Computed values

rhombohedral ordered Mg0.5Hg0.5O (R-3m, No. 166), Bi_Hg, 1 out of 13; r²SCAN; cell length a: 3.210 angstrom; c: 18.07 angstrom; average of the 2 shortest interatomic distances from the doping site: 2.096 angstrom; relative change in volume per atom: 1.017 %
Ga3BNP3 (Amm2); r²SCAN; cell length a: 3.500 angstrom; unit-cell edge length b: 7.101 angstrom; c: 10.07 angstrom
monoclinic ZnSb2 (P2_1/c, No. 14); HSE; cell length a: 10.18 angstrom; unit-cell edge length b: 8.532 angstrom; c: 8.882 angstrom; density: 5.451 g/cm3; avg. NN distance rNN: 2.659 angstrom; lattice angle β of the conventional cell: 102.6 degrees
ThFe2Ge2 (I4/mmm), Si substituting for Ge, 1 in 10; r²SCAN; cell length a: 4.105 angstrom; c: 9.750 angstrom; average of the 4 shortest interatomic distances from the doping site: 2.262 angstrom; relative change in volume per atom: -0.570 %
SnBiSbTe4, sheet; r²SCAN; cell length a: 4.387 angstrom; unit-cell edge length b: 7.616 angstrom; separation of the outermost nuclei along the surface normal: 11.18 angstrom
BiGaO3 (Pcca), Hf substituting for Bi, 1 in 8; r²SCAN; cell length a: 5.470 angstrom; unit-cell edge length b: 5.033 angstrom; c: 9.983 angstrom; average of the 4 shortest interatomic distances from the doping site: 2.091 angstrom; relative change in volume per atom: -1.261 %
rhombohedral Sr3CoIrO6 (R-3c, No. 167), Fe_Ir, 1 out of 4; r²SCAN; cell length a: 9.596 angstrom; c: 10.93 angstrom; average of the 6 shortest interatomic distances from the doping site: 1.917 angstrom; relative change in volume per atom: -1.187 %
Mg4IrPtAl2 (P-6m2), Ca substituting for Mg (next to 3 Al, 3 Ir, 4 Mg and 1 Pt), 1 in 16; GGA-PBEsol; cell length a: 4.353 angstrom; c: 8.647 angstrom; average of the 11 shortest interatomic distances from the doping site: 3.019 angstrom; relative change in volume per atom: 1.770 %
orthorhombic Zr6O11 (Pmm2, No. 25); HSE; cell length a: 3.576 angstrom; unit-cell edge length b: 3.589 angstrom; c: 15.53 angstrom
CrNi5Cu2 (I4/mmm), Fe substituting for Cr, 1 in 4; r²SCAN; cell length a: 3.542 angstrom; c: 13.96 angstrom; average of the 12 shortest interatomic distances from the doping site: 2.476 angstrom; relative change in volume per atom: 0.088 %
SbTe (P-3m1), Re substituting for Sb (site 2 of 3), 1 in 18; r2SCAN+rVV10; cell length a: 4.281 angstrom; c: 23.97 angstrom; average of the 6 shortest interatomic distances from the doping site: 2.706 angstrom; relative change in volume per atom: -2.231 %
Ti4MnRh3 (P4/mmm); r²SCAN; cell length a: 2.994 angstrom; c: 12.71 angstrom; density: 8.088 g/cm3; avg. NN distance rNN: 2.628 angstrom; minimum distance between any two atoms: 2.552 angstrom